DFT results

[r²SCAN+rVV10] non-crystalline Nb2O5, reaction Nb-O + NH3 → Nb-NH2 + H-O of one molecule with one Nb-O bond, attack on Nb bonded to 5 O, cleaving one typical 2.01 Å bond to O that links 3 Nb, at 105° and 124° to that bond (remark: barely checked against measurements; a learned potential made the glass; other bonds change too; probably about 0.2 eV too low, to judge by coupled cluster on molecules; the search is unsure in glasses with a metal): saddle-point energy (isolated molecule + pristine glass taken as zero) = 1.66 eV
[rev-vdW-DF2 on r²SCAN+rVV10 geometries] amorphous Zr2Al2O7, reaction Zr-O + H2 → Zr-H + H-O of one molecule with one Zr-O bond, at one 2 Å bond picked for a low product, with the attacked Zr bonded to 6 O, and the leaving O to 3 Zr at angles of 103° and 126° to the bond (remark: barely checked against measurements; a learned potential made the glass; other bonds change too; probably about 0.2 eV too low, to judge by coupled cluster on molecules; the search is unsure in glasses with a metal; the attacked bond doesn't fully break): saddle-point energy (isolated molecule + pristine glass taken as zero) = 1.28 eV
[PBE0-D3(BJ) on r²SCAN+rVV10 geometries] non-crystalline CaMgSi2O6, reaction Ca-O + H2 → Ca-H + H-O of one molecule with one Ca-O bond, representative site with a 2.36 Å Ca–O bond, target Ca bound to 6 O, leaving O bound to 1 Si, 1 Mg and 1 Ca inclined at 104° and 129° to the bond (remark: barely checked against measurements; a learned potential made the glass; probably about 0.2 eV too low, to judge by coupled cluster on molecules; the search is unsure in glasses with a metal; the attacked bond doesn't fully break): saddle-point energy (isolated molecule + pristine glass taken as zero) = 2.46 eV, activation energy relative to the molecule's lowest-energy state next to the bond = 2.52 eV
[RPBE//r²SCAN+rVV10] clean GaAs(001) with the β2(2×4) reconstruction, reaction PH2C(CH3)3(g) → PHC(CH3)3* + H* (dissociative adsorption) at the two atoms of one dimer (bare As and bare As), at a top dimer, A_cell = 2.55 nm² (remark: r2SCAN+rVV10 missed its lab check on barriers): transition-state energy relative to the separated reactants = 1.21 eV, reverse barrier from an intermediate = 0.77 eV
[r²SCAN+rVV10] OSG network (SiCOH) of composition Si32C16O48H32 whose bridging units are 25% CH2, reaction Si-C + CH3OH → Si-OCH3 + H-C of one molecule with one Si-C bond, lowest identified by screening such bonds (remark: barely checked against measurements; the glass is a bond-switching model; probably about 0.2 eV too low, to judge by coupled cluster on molecules): saddle-point energy (isolated molecule + pristine glass taken as zero) = 1.23 eV
[RPBE//r²SCAN+rVV10] hydroxylated anatase-phase TiO2 (001), terminal OH site density 4.7 per nm², reaction (O)2Ti(NMe2)2* + H2O → (O)2Ti(NMe2)(OH)* + HNMe2 (co-reactant's ligand exchange; following O-H* + Ti(NMe2)4 → O-Ti(NMe2)3* + HNMe2 and then O-H* + O-Ti(NMe2)3* → (O)2Ti(NMe2)2* + HNMe2; the grafted Ti is bonded to two O of the surface), lateral cell area of 1.28 nm² (remark: r2SCAN+rVV10 missed its lab check on barriers; the starting fragment isn't quite the equation's): transition-state energy relative to the separated reactants = 0.55 eV, ΔE‡_rev (adsorbed products) = 1.20 eV, overall barrier height, largest energy difference between any state and a later, higher one, counting desorption = 0.84 eV
[PBE0-D3(BJ) on r²SCAN+rVV10 geometries] amorphous HfO2, reaction Hf-O + H2S → Hf-SH + H-O of one molecule with one Hf-O bond, lowest found in a search over such bonds (remark: barely checked against measurements; a learned potential made the glass; probably about 0.2 eV too low, to judge by coupled cluster on molecules; the search is unsure in glasses with a metal; the molecule may have easier ways to react; the attacked bond doesn't fully break; a higher saddle may lie on the way): saddle-point energy (isolated molecule + pristine glass taken as zero) = 1.03 eV
[rev-vdW-DF2 on r²SCAN+rVV10 geometries] porous organosilica glass (SiCOH) with Me/Si = 2/3 (simulation cell: Si27C18O45H54), reaction Si-O + CH3OH → Si-OCH3 + H-O of one molecule with one Si-O bond, avg. over 3 typical bond sites (remark: barely checked against measurements; the glass is a bond-switching model; probably about 0.2 eV too low, to judge by coupled cluster on molecules): saddle-point energy (isolated molecule + pristine glass taken as zero) = 1.31 eV, activation energy relative to the molecule's lowest-energy state next to the bond = 1.72 eV
[HSE06-D3(BJ)//r²SCAN+rVV10 with a ωB97M-V cluster correction] Ge(111) capped by a monolayer of H, one on each topmost Ge, etch step I(g) → I (on its neighbour Ge), with the surface's Ge-Ge (the named bond) parted, which frees GeI3 (the first reaction of I• near the Ge-Ge back bond of (*Ge)GeI3), A = 1.25 nm² per surface cell (remark: r2SCAN+rVV10 missed its lab check on barriers; a barrierless path may exist; a lower path may exist; another bond may react more easily; semilocal DFT tends to lower or remove radicals' barriers; without the halogen atom's spin-orbit coupling): transition-state energy relative to the separated reactants = 0.55 eV
[r²SCAN+rVV10] amorphous SiBCN with 8% H (modelled as Si28B24N54C8H10), reaction Si-N + CH3OH → Si-OCH3 + H-N of one molecule with one Si-N bond, at one 1.79 Å bond picked as typical, with the attacked Si bonded to 4 N, and the leaving N to 3 Si at angles of 114° and 132° to the bond (remark: barely checked against measurements; the glass is a bond-switching model; other bonds change too; this glass's gap and easiest reactions may be those of defects; probably about 0.2 eV too low, to judge by coupled cluster on molecules; the attacked bond doesn't fully break): saddle-point energy (isolated molecule + pristine glass taken as zero) = 2.82 eV, activation energy relative to the molecule's lowest-energy state next to the bond = 3.55 eV
[r²SCAN+rVV10] low-k organosilicate glass (SiCOH) with a 1:3 CH3:Si ratio (Si30C10O55H30 supercell), reaction Si-CH3 + H2S → Si-SH + CH4 of one molecule with one Si-CH3 bond, for one representative 1.83 Å Si–C bond, attacked Si coordinated by 3 O and 1 C, leaving C by 3 H and 1 Si, at 110°, 111° and 112° to the breaking bond (remark: barely checked against measurements; the glass is a bond-switching model; probably about 0.2 eV too low, to judge by coupled cluster on molecules): saddle-point energy (isolated molecule + pristine glass taken as zero) = 2.30 eV, activation energy relative to the molecule's lowest-energy state next to the bond = 2.72 eV
[rev-vdW-DF2 on r²SCAN+rVV10 geometries] non-crystalline Ga2O3, reaction Ga-O + NH3 → Ga-NH2 + H-O of one molecule with one Ga-O bond, avg. over 3 typical bond sites (remark: barely checked against measurements; a learned potential made the glass; probably about 0.2 eV too low, to judge by coupled cluster on molecules; the search is unsure in glasses with a metal; at some sites the attacked bond doesn't fully break; a higher saddle may lie on the way; at some sites it includes a lasting rearrangement of the glass): saddle-point energy (isolated molecule + pristine glass taken as zero) = 2.33 eV
[rev-vdW-DF2 on r²SCAN+rVV10 geometries] non-crystalline GeSe2, reaction Ge-Se + HBr → Ge-Br + H-Se of one molecule with one Ge-Se bond, attack on Ge bonded to 3 Se, cleaving one typical 2.65 Å bond to Se that links 3 Ge, at 97° and 105° to that bond (remark: barely checked against measurements; a learned potential made the glass; probably about 0.2 eV too low, to judge by coupled cluster on molecules; the attacked bond doesn't fully break): saddle-point energy (isolated molecule + pristine glass taken as zero) = 0.86 eV, activation energy relative to the molecule's lowest-energy state next to the bond = 0.88 eV
[r²SCAN on r²SCAN+rVV10 geometries] amorphous Y2Si2O7, reaction Si-O + HF → Si-F + H-O of one molecule with one Si-O bond, at one 1.67 Å bond picked as typical, with the attacked Si bonded to 4 O, and the leaving O to 2 Si at an angle of 123° to the bond (remark: barely checked against measurements; a learned potential made the glass; other bonds change too; probably about 0.2 eV too low, to judge by coupled cluster on molecules; the search is unsure in glasses with a metal; the highest of 2 saddles; the H passes by way of another atom; a higher saddle may lie on the way): saddle-point energy (isolated molecule + pristine glass taken as zero) = 1.62 eV, activation energy relative to the molecule's lowest-energy state next to the bond = 2.47 eV
[PBE0-D3(BJ) on r²SCAN+rVV10 geometries] amorphous Si40C44H60 (SiC:H, [H] = 42 at.%), reaction Si-CH3 + CH3OH → Si-OCH3 + CH4 of one molecule with one Si-CH3 bond, one Si–C bond (1.85 Å, chosen for a low saddle-point energy), Si under attack 4-fold coordinated by C, leaving C shared by 3 H and 1 Si at 105°, 111° and 116° to the bond (remark: barely checked against measurements; the glass is a bond-switching model; probably about 0.2 eV too low, to judge by coupled cluster on molecules): saddle-point energy (isolated molecule + pristine glass taken as zero) = 1.65 eV, activation energy relative to the molecule's lowest-energy state next to the bond = 1.59 eV
[rev-vdW-DF2//r²SCAN+rVV10] amorphous Si3N4 with 4.3 NH2 and 4.3 NH per nm², etch step (*N)2(*NH)SiF + HCl(g) → (*N)2SiClF···*NH2 (HCl adding across the Si-N back bond (to *NH)), at the Si that starts bonded to F at 1.61, N at 1.70, N at 1.78 and N at 1.82 Å, 1.16 nm² cell (remark: r2SCAN+rVV10 missed its lab check on barriers; a barrierless path may exist; a higher saddle may lie on the way; its edge-sharing tetrahedra may be unusually reactive; one patch of a glass that a learned potential made; one site of one small amorphous model; other bonds change too; the surface is metastable, as it has a lower form): transition-state energy relative to the separated reactants = 0.21 eV, reverse activation energy = 2.40 eV
[HSE06-D3(BJ)//r²SCAN+rVV10] amorphous InGaZnO4 surface with an OH density of 6.9 nm⁻², reaction O-H* + Si(OEt)4 → O-Si(OEt)3* + EtOH (first ligand exchange), lateral cell area of 1.16 nm² (remark: r2SCAN+rVV10 missed its lab check on barriers; one patch of a glass that a learned potential made): transition-state energy relative to the separated reactants = -0.56 eV, reverse reaction barrier, largest minimum-to-saddle-point rise = 1.37 eV
[r²SCAN+rVV10] amorphous hydrogenated silicon carbonitride (a-SiCN:H) containing 21 at.% hydrogen (Si46N32C26H28 model), reaction Si-H + HCl → Si-Cl + H2 of one molecule with one Si-H bond, avg. over 3 typical bond sites (remark: barely checked against measurements; the glass is a bond-switching model; this glass's gap and easiest reactions may be those of defects; probably about 0.2 eV too low, to judge by coupled cluster on molecules; many such bonds gave no path): saddle-point energy (isolated molecule + pristine glass taken as zero) = 1.13 eV, activation energy relative to the molecule's lowest-energy state next to the bond = 0.84 eV
[r²SCAN on r²SCAN+rVV10 geometries] non-crystalline LaAlO3, reaction Al-O + NH3 → Al-NH2 + H-O of one molecule with one Al-O bond, single typical site, bond length 1.76 Å, target Al coordination: 4 O, leaving O coordination: 2 Al and 1 La, angles to the bond at O: 120°, 134° (remark: barely checked against measurements; a learned potential made the glass; other bonds change too; probably about 0.2 eV too low, to judge by coupled cluster on molecules; the search is unsure in glasses with a metal; the attacked bond doesn't fully break): saddle-point energy (isolated molecule + pristine glass taken as zero) = 2.22 eV, activation energy relative to the molecule's lowest-energy state next to the bond = 0.19 eV
[r²SCAN+rVV10] non-crystalline La2O3, reaction La-O + NH3 → La-NH2 + H-O of one molecule with one La-O bond, attack at the La of one LaO7 unit, on a typical 2.34 Å bond whose leaving O is shared by 4 La at 96°, 102° and 102° to it (remark: barely checked against measurements; a learned potential made the glass; other bonds change too; probably about 0.2 eV too low, to judge by coupled cluster on molecules; the search is unsure in glasses with a metal; the attacked bond doesn't fully break; a higher saddle may lie on the way): saddle-point energy (isolated molecule + pristine glass taken as zero) = 1.22 eV
[PBE0-D3(BJ) on r²SCAN+rVV10 geometries] non-crystalline As2Se3, reaction As-As + HCl → As-Cl + H-As of one molecule with one As-As bond, reacting bond 2.55 Å long, chosen for a low transition-state energy, attacked atom As bonded to 2 Se and 1 As, leaving atom As bonded to 1 Se and 2 As, angles 85° and 101° to the bond (remark: barely checked against measurements; a learned potential made the glass; probably about 0.2 eV too low, to judge by coupled cluster on molecules; the highest of 2 saddles; a higher saddle may lie on the way): saddle-point energy (isolated molecule + pristine glass taken as zero) = 0.56 eV, activation energy relative to the molecule's lowest-energy state next to the bond = 1.11 eV
[r²SCAN+rVV10] α-cristobalite SiO2(101) terminated by 4.9 non-geminal single silanol groups per nm², reaction O-Co(C5H5)* + H2 → O-CoH* + CpH (co-reactant's ligand exchange; following O-H* + CoCp2 → O-Co(C5H5)* + CpH; the grafted Co is bonded to one O and one OH of the surface), lateral cell area of 1.63 nm² (remark: this method missed its lab check on barriers; a spin crossing wasn't calculated; its electronic state is in doubt; the reference surface isn't in its lowest form): transition-state energy relative to the separated reactants = 0.31 eV
[rev-vdW-DF2 on r²SCAN+rVV10 geometries] amorphous Al3O3N, reaction Al-N + NH3 → Al-NH2 + H-N of one molecule with one Al-N bond, at one 2.04 Å bond picked for a low transition state, with the attacked Al bonded to 1 O and 3 N, and the leaving N to 4 Al at angles of 107°, 110° and 112° to the bond (remark: barely checked against measurements; a learned potential made the glass; other bonds change too; probably about 0.2 eV too low, to judge by coupled cluster on molecules; the search is unsure in glasses with a metal): saddle-point energy (isolated molecule + pristine glass taken as zero) = 1.35 eV
[rev-vdW-DF2 on r²SCAN+rVV10 geometries] amorphous GeSe, reaction Ge-Ge + H2O → Ge-OH + H-Ge of one molecule with one Ge-Ge bond, mean over 3 typical bonds (remark: barely checked against measurements; a learned potential made the glass; probably about 0.2 eV too low, to judge by coupled cluster on molecules; many such bonds gave no path; at some sites the attacked bond doesn't fully break; at some sites it includes a lasting rearrangement of the glass): saddle-point energy (isolated molecule + pristine glass taken as zero) = 1.72 eV